Computed values

At the r2SCAN level, Ho2O2S in P-3m1 (remark: 4f levels left out) shows an energy above the hull (EAH) of 0.0 meV atom⁻¹ and a density ρ of 8.15 g cm⁻³. As measured, it has a density of 8.02 g/cm³ (X-ray).
According to r2SCAN, SrAs₂O₆ in P6₃/mcm has an energy above the hull (EAH) of 0.0 meV atom⁻¹, a cohesive energy per atom of 4.67 eV atom⁻¹ and a density ρ of 4.94 g cm⁻³.
According to r2SCAN, CeScS₃ in Pnma has an energy above the hull (EAH) of 0.0 meV atom⁻¹, a cohesive energy per atom of 5.71 eV atom⁻¹ and a density ρ of 4.15 g cm⁻³.
According to r2SCAN+rVV10, CsAgBr₂ in Cmcm has an energy above the hull (EAH) of 0.0 meV atom⁻¹, a cohesive energy per atom of 2.98 eV atom⁻¹ and a density ρ of 5.04 g cm⁻³.